| compound | case | theory | remark | result |
|---|---|---|---|---|
| amorphous In-Ga-O with In:Ga = 1:2 | O atom (of a hydroxyl; neighbours Ga at 1.96 Å (which has 5 O), In at 2.18 Å (6 O), In at 2.60 Å (4 O); H at 0.979 Å; 0.98 Å from the defect) at interstitial H (charge -1; as a hydroxyl; nearest metals Ga at 2.5 Å, In at 2.7 Å, Ga at 3.1 Å, In at 3.2 Å and Ga at 3.2 Å) | r2SCAN | such values missed their lab check; a learned potential made the glass; the structure isn't a minimum in HSE06; metals trap two of the electrons, and in HSE06 such forms are almost never as stable as charge +1; includes a lasting rearrangement of the glass | ¹⁷O quadrupolar coupling constant C_Q -6.03 MHz; electric field gradient asymmetry parameter 0.85 |
| amorphous In-Zn oxide (In:Zn = 1:2) | O atom (bonded to 1 In and 3 Zn; 3.33 Å from the defect) at an O vacancy holding one H (charge +1; as H on metal; the missing O was bonded to 2 In and 1 Zn; nearest metals Zn at 1.8 Å, In at 2.0 Å, In at 2.3 Å, In at 3.2 Å and Zn at 3.5 Å) | r2SCAN | such values missed their lab check; a learned potential made the glass | ¹⁷O quadrupolar coupling constant C_Q -3.75 MHz; electric field gradient asymmetry parameter 0.61 |
| amorphous Ga-Zn-O with Ga:Zn = 1:1 | O atom (bonded to 3 Ga and 1 Zn at 1.83 to 2.21 Å), no defects, quench #3 | r2SCAN with semicore states | such values missed their lab check; a learned potential made the glass; the sign means little, as η is near 1 | ¹⁷O quadrupolar coupling constant C_Q -3.02 MHz |
| amorphous mixed oxide of indium, gallium and zinc in the atomic proportions 2:1:3 | O atom (bonded to 4 Zn; 3.54 Å from the defect) at an O vacancy holding two H (charge +2; as one H on metal and a hydroxyl; the missing O was bonded to 3 In and 1 Zn; nearest metals In at 2.1 Å, In at 2.1 Å, Zn at 2.5 Å, In at 2.6 Å and Zn at 3.2 Å) | r2SCAN | such values missed their lab check; a learned potential made the glass; the sign means little, as η is near 1 | ¹⁷O quadrupolar coupling constant C_Q -1.63 MHz; electric field gradient asymmetry parameter 0.98 |
| amorphous In-Ga-Zn oxide (In:Ga:Zn = 1:3:6) | O atom (bonded to 1 Ga and 3 Zn at 1.84 to 2.12 Å), defect-free, quenched sample 7 | LAK on r2SCAN geometries | such values missed their lab check; a learned potential made the glass | ¹⁷O quadrupolar coupling constant C_Q -2.00 MHz |
| amorphous mixed oxide of indium, gallium and zinc in the atomic proportions 5:1:6 | O atom (bonded to 2 In and 2 Zn; 3.36 Å from the defect) at an O vacancy with one H 2.6 Å away (charge -1; as H on metal; the missing O was bonded to 2 In and 2 Zn; the metals nearest to the vacant site are In at 1.6 Å, In at 1.9 Å, Zn at 2.6 Å, Zn at 2.7 Å and Zn at 2.9 Å) | HSE06 on r2SCAN geometries | such values missed their lab check; a learned potential made the glass; it may ionize in a larger cell; metals trap two of the electrons, and in HSE06 such forms are almost never as stable as charge +1 | ¹⁷O quadrupolar coupling constant C_Q -2.59 MHz |
| amorphous In-Ga oxide (In:Ga = 2:1) | O atom (bonded to 1 In and 2 Ga; to 2 In and 2 Ga without the defect; 3.35 Å from the defect) at an O vacancy with one H 2.6 Å away (charge -1; as H on metal; the missing O was bonded to 3 In and 1 Ga; the metals nearest to the vacant site are In at 1.7 Å, Ga at 2.2 Å, In at 2.2 Å, Ga at 2.5 Å and Ga at 3.5 Å) | r2SCAN | such values missed their lab check; a learned potential made the glass; metals trap two of the electrons, and in HSE06 such forms are almost never as stable as charge +1 | ¹⁷O quadrupolar coupling constant C_Q 5.00 MHz; electric field gradient asymmetry parameter 0.41 |
| amorphous mixed oxide of indium, gallium and zinc in the atomic proportions 1:3:2 | O atom (bonded to 1 Ga and 2 Zn; 3.16 Å from the defect) at an O vacancy (charge 0; the missing O was bonded to 1 In, 1 Ga and 2 Zn; nearest metals In at 1.5 Å, Zn at 1.8 Å, Ga at 2.0 Å, Zn at 2.5 Å and Ga at 3.6 Å) | LAK on r2SCAN geometries | such values missed their lab check; a learned potential made the glass | ¹⁷O quadrupolar coupling constant C_Q 3.65 MHz |
| amorphous In-Ga-O with In:Ga = 3:1 | O atom (bonded to 3 In and 1 Ga at 1.98 to 2.32 Å), no defects, quench #6 | LAK on r2SCAN geometries | such values missed their lab check; a learned potential made the glass | ¹⁷O quadrupolar coupling constant C_Q 2.99 MHz |
| amorphous In-Ga-Zn oxide (In:Ga:Zn = 5:1:3) | O atom (bonded to 3 In and 1 Ga; 3.00 Å from the defect) at an O vacancy holding two H (charge 0; as two H on metals; the missing O was bonded to 2 In and 2 Zn; nearest metals In at 2.1 Å, Zn at 2.3 Å, In at 2.4 Å, Zn at 2.6 Å and Zn at 3.7 Å) | HSE06 on r2SCAN geometries | such values missed their lab check; a learned potential made the glass; the sign means little, as η is near 1 | ¹⁷O quadrupolar coupling constant C_Q -2.21 MHz |
| amorphous Ga-Zn oxide (Ga:Zn = 1:2) | O atom (bonded to 2 Ga and 1 Zn; 2.89 Å from the defect) at interstitial H (charge +1; as a hydroxyl; nearest metals Zn at 2.5 Å, Zn at 2.5 Å, Zn at 2.5 Å, Zn at 2.8 Å and Zn at 2.8 Å) | LAK on r2SCAN geometries | such values missed their lab check; a learned potential made the glass | ¹⁷O quadrupolar coupling constant C_Q 5.12 MHz |
| amorphous In-Ga-O with In:Ga = 1:5 | O atom (bonded to 2 In and 1 Ga; 2.52 Å from the defect) at interstitial H (charge +1; as a hydroxyl; nearest metals Ga at 2.4 Å, In at 2.6 Å, Ga at 2.7 Å, Ga at 2.9 Å and Ga at 3.0 Å) | HSE06 on r2SCAN geometries | such values missed their lab check; a learned potential made the glass | ¹⁷O quadrupolar coupling constant C_Q 4.86 MHz |
| amorphous In-Zn-O with In:Zn = 5:1 | O atom (bonded to 3 In and 1 Zn; 3.78 Å from the defect) at an O vacancy (charge 0; the missing O was bonded to 2 In and 1 Zn; nearest metals In at 1.2 Å, In at 2.1 Å, Zn at 2.2 Å, Zn at 3.1 Å and In at 3.4 Å) | LAK on r2SCAN geometries | such values missed their lab check; a learned potential made the glass; the sign means little, as η is near 1 | ¹⁷O quadrupolar coupling constant C_Q -2.71 MHz |
| amorphous mixed oxide of indium, gallium and zinc in the atomic proportions 2:1:1 | O atom (bonded to 1 In and 2 Ga at 1.80 to 2.20 Å), no defects, quench #8 | r2SCAN with semicore states | such values missed their lab check; a learned potential made the glass; the sign means little, as η is near 1 | ¹⁷O quadrupolar coupling constant C_Q 4.78 MHz |
| amorphous In-Ga-Zn oxide (In:Ga:Zn = 3:1:1) | O atom (bonded to 3 In and 1 Ga; 3.04 Å from the defect) at interstitial H (charge -1; as a hydroxyl; nearest metals Ga at 2.5 Å, In at 2.7 Å, Ga at 2.7 Å, In at 2.9 Å and Ga at 3.1 Å) | HSE06 on r2SCAN geometries | such values missed their lab check; a learned potential made the glass; it may ionize in a larger cell; metals trap two of the electrons, and in HSE06 such forms are almost never as stable as charge +1; includes a lasting rearrangement of the glass | ¹⁷O quadrupolar coupling constant C_Q 2.08 MHz |
| amorphous In-Ga-Zn oxide (In:Ga:Zn = 3:2:1) | O atom (bonded to 1 In, 1 Ga and 1 Zn at 1.81 to 2.18 Å), defect-free, quenched sample 3 | r2SCAN with semicore states | such values missed their lab check; a learned potential made the glass | ¹⁷O quadrupolar coupling constant C_Q 2.63 MHz |
| amorphous Ga-Zn-O with Ga:Zn = 1:5 | O atom (bonded to 1 Ga and 3 Zn; 3.01 Å from the defect) at an O vacancy (charge +2; the missing O was bonded to 1 Ga and 2 Zn; nearest metals Zn at 2.2 Å, Zn at 2.3 Å, Ga at 2.7 Å, Ga at 3.1 Å and Zn at 3.3 Å) | HSE06 on r2SCAN geometries | such values missed their lab check; a learned potential made the glass; includes a lasting rearrangement of the glass | ¹⁷O quadrupolar coupling constant C_Q -2.04 MHz |
| amorphous In-Zn-O with In:Zn = 2:1 | O atom (bonded to 2 In and 2 Zn; 3.35 Å from the defect) at an O vacancy (charge 0; the missing O was bonded to 4 In; nearest metals In at 2.0 Å, In at 2.0 Å, In at 2.5 Å, In at 2.6 Å and In at 3.3 Å) | r2SCAN | such values missed their lab check; a learned potential made the glass; it may ionize in a larger cell; includes a lasting rearrangement of the glass | ¹⁷O quadrupolar coupling constant C_Q 2.41 MHz; electric field gradient asymmetry parameter 0.55 |
| amorphous In-Ga-Zn oxide (In:Ga:Zn = 2:1:2) | O atom (bonded to 3 In; 3.53 Å from the defect) at an O vacancy (charge 0; the missing O was bonded to 2 In, 1 Ga and 1 Zn; nearest metals Zn at 1.5 Å, Ga at 1.6 Å, In at 2.7 Å, In at 2.7 Å and Zn at 3.2 Å) | HSE06 on r2SCAN geometries | such values missed their lab check; a learned potential made the glass | ¹⁷O quadrupolar coupling constant C_Q 4.23 MHz |
| In2O3 in the amorphous phase | O atom (bonded to 4 In; 3.41 Å from the defect) at an O vacancy holding two H (charge 0; as two H on metals; the missing O was bonded to 3 In; nearest metals In at 2.2 Å, In at 2.3 Å, In at 2.4 Å, In at 3.2 Å and In at 3.2 Å) | HSE06 on r2SCAN geometries | such values missed their lab check; a learned potential made the glass | ¹⁷O quadrupolar coupling constant C_Q -3.18 MHz |
| amorphous Ga-Zn-O with Ga:Zn = 5:1 | O atom (bonded to 3 Ga and 1 Zn at 1.86 to 2.10 Å), no defects, quench #8 | r2SCAN with semicore states | such values missed their lab check; a learned potential made the glass | ¹⁷O quadrupolar coupling constant C_Q -3.47 MHz |
| amorphous In-Ga-Zn oxide (In:Ga:Zn = 2:3:1) | O atom (bonded to 2 In, 1 Ga and 1 Zn; 2.73 Å from the defect) at an O vacancy (charge +2; the missing O was bonded to 1 In and 2 Ga; nearest metals Ga at 2.2 Å, In at 2.2 Å, Ga at 2.8 Å, Zn at 3.0 Å and In at 3.1 Å) | HSE06 on r2SCAN geometries | such values missed their lab check; a learned potential made the glass | ¹⁷O quadrupolar coupling constant C_Q 2.35 MHz |
| amorphous In-Zn-O with In:Zn = 1:5 | O atom (bonded to 4 Zn; 3.08 Å from the defect) at interstitial H (charge +1; as a hydroxyl; nearest metals Zn at 2.2 Å, Zn at 2.3 Å, Zn at 2.5 Å, Zn at 2.8 Å and Zn at 2.9 Å) | r2SCAN | such values missed their lab check; a learned potential made the glass | ¹⁷O quadrupolar coupling constant C_Q 1.30 MHz; electric field gradient asymmetry parameter 0.86 |
| amorphous In-Ga oxide (In:Ga = 1:1) | O atom (bonded to 3 In and 1 Ga; 3.52 Å from the defect) at interstitial H (charge -1; as H on metal; nearest metals Ga at 1.5 Å, In at 2.0 Å, In at 2.8 Å, Ga at 3.1 Å and In at 3.5 Å) | HSE06 on r2SCAN geometries | such values missed their lab check; a learned potential made the glass; usually not the lowest form at this charge; the sign means little, as η is near 1 | ¹⁷O quadrupolar coupling constant C_Q 2.49 MHz |
| amorphous In-Zn-O with In:Zn = 1:1 | O atom (bonded to 3 In and 1 Zn; 3.50 Å from the defect) at an O vacancy with one H 4.1 Å away (charge -1; as H on metal; the missing O was bonded to 2 In and 2 Zn; the metals nearest to the vacant site are Zn at 1.6 Å, In at 1.8 Å, In at 2.5 Å, In at 3.1 Å and Zn at 3.3 Å) | LAK on r2SCAN geometries | such values missed their lab check; a learned potential made the glass; metals trap two of the electrons, and in HSE06 such forms are almost never as stable as charge +1 | ¹⁷O quadrupolar coupling constant C_Q -1.66 MHz |
| amorphous Ga-Zn-O with Ga:Zn = 2:1 | O atom (bonded to 2 Ga and 1 Zn; 3.47 Å from the defect) at interstitial H (charge +1; as a hydroxyl; nearest metals Ga at 2.4 Å, Zn at 2.4 Å, Ga at 2.6 Å, Ga at 3.1 Å and Ga at 3.3 Å) | r2SCAN | such values missed their lab check; a learned potential made the glass | ¹⁷O quadrupolar coupling constant C_Q 4.92 MHz; electric field gradient asymmetry parameter 0.84 |
| amorphous mixed oxide of indium, gallium and zinc in the atomic proportions 1:4:1 | O atom (bonded to 3 Ga at 1.84 to 1.93 Å), no defects, quench #8 | r2SCAN with semicore states | such values missed their lab check; a learned potential made the glass | ¹⁷O quadrupolar coupling constant C_Q 5.80 MHz |
| amorphous mixed oxide of indium, gallium and zinc in the atomic proportions 1:1:2 | O atom (bonded to 2 Ga and 1 Zn; 3.62 Å from the defect) at an O vacancy with one H 3.7 Å away (charge -1; as H on metal; the missing O was bonded to 2 Ga and 1 Zn; the metals nearest to the vacant site are Zn at 1.4 Å, In at 1.9 Å, Zn at 2.3 Å, Ga at 3.0 Å and Zn at 3.3 Å) | r2SCAN | such values missed their lab check; a learned potential made the glass; metals trap two of the electrons, and in HSE06 such forms are almost never as stable as charge +1 | ¹⁷O quadrupolar coupling constant C_Q 5.02 MHz; electric field gradient asymmetry parameter 0.26 |
| Ga2O3 in the amorphous phase | O atom (bonded to 3 Ga; 2.45 Å from the defect) (the lower in coupling of 2 such) at interstitial H (charge -1; as a hydroxyl; nearest metals Ga at 2.5 Å, Ga at 2.6 Å, Ga at 3.1 Å, Ga at 3.1 Å and Ga at 3.2 Å) | r2SCAN | such values missed their lab check; a learned potential made the glass; metals trap two of the electrons; includes a lasting rearrangement of the glass | ¹⁷O quadrupolar coupling constant C_Q 6.15 MHz; electric field gradient asymmetry parameter 0.13 |
| amorphous mixed oxide of indium, gallium and zinc in the atomic proportions 1:2:1 | O atom (bonded to 1 In and 2 Ga; 2.82 Å from the defect) at an O vacancy holding one H (charge -1; as H on metal; the missing O was bonded to 1 In, 1 Ga and 1 Zn; nearest metals Zn at 1.7 Å, Ga at 1.9 Å, In at 2.6 Å, Ga at 3.0 Å and Ga at 3.4 Å) | HSE06 on r2SCAN geometries | such values missed their lab check; a learned potential made the glass; it may ionize in a larger cell; metals trap two of the electrons, and in HSE06 such forms are almost never as stable as charge +1 | ¹⁷O quadrupolar coupling constant C_Q 5.57 MHz |
| amorphous mixed oxide of indium, gallium and zinc in the atomic proportions 3:1:2 | O atom (bonded to 1 In, 1 Ga and 1 Zn; 2.15 Å from the defect) at interstitial H (charge +1; as a hydroxyl; nearest metals Zn at 2.4 Å, In at 2.5 Å, Zn at 2.7 Å, In at 2.8 Å and Ga at 2.8 Å) | LAK on r2SCAN geometries | such values missed their lab check; a learned potential made the glass; the sign means little, as η is near 1 | ¹⁷O quadrupolar coupling constant C_Q -3.58 MHz |
| amorphous mixed oxide of indium, gallium and zinc in the atomic proportions 1:1:4 | O atom (bonded to 2 In and 2 Zn; 3.83 Å from the defect) at an O vacancy (charge +2; the missing O was bonded to 1 In, 1 Ga and 2 Zn; nearest metals Zn at 2.1 Å, Zn at 2.3 Å, Ga at 2.3 Å, In at 2.6 Å and Ga at 2.9 Å) | HSE06 on r2SCAN geometries | such values missed their lab check; a learned potential made the glass | ¹⁷O quadrupolar coupling constant C_Q -2.25 MHz |